Crystal & Symmetry & System & Functional & Volume strain ε$_{V}$ [%] \\
\hline
TiReSe$_{4}$ & P-6m2 & at 1 GPa & PBE+D3(BJ) & -2.009 \\
Ti$_{2}$NbTa$_{2}$C$_{5}$ & R3m & at 3 GPa & r²SCAN & -0.977 \\
PbRuP2 & R3m & at 4 GPa & PBEsol & -4.428 \\
ScInGa2O6 & P3m1 & at 2 GPa & PBEsol & -1.089 \\
PbAl$_{2}$TiO$_{6}$ & I-42m & at 20 GPa & PBE & -9.551 \\
GeSiCSn & P3m1 & at 3 GPa & rev-vdW-DF2 & -3.992 \\
Y$_{2}$PTe$_{2}$S & P-3m1 & at 2 GPa & r²SCAN & -2.884 \\
Pb3Ge2Si & P3m1 & at 1.5 GPa & PBE & -3.626 \\
ScYAl$_{2}$O$_{6}$ & R32 & at 4.5 GPa & PBEsol & -2.084 \\
MgCd$_{2}$Zn$_{2}$S$_{5}$ & R3m & at 4 GPa & PBE & -5.859 \\
rhombohedral LaFeO3 & R-3c & at 2 GPa & PBEsol & -1.085 \\
rutile germania & P4$_{2}$/mnm & at 10 GPa & PBEsol & -3.917 \\
LaBiFe$_{2}$O$_{6}$ & R32 & at 7.5 GPa & PBEsol & -4.204 \\
chalcopyrite silver indium diselenide & - & at 1.5 GPa & PBEsol & -2.552 \\
PbZnTe$_{2}$ & I4/mcm & at 3 GPa & PBEsol & -5.363 \\
WReS2Se2 & P-6m2 & at 6 GPa & PBE+D3(BJ) & -8.648 \\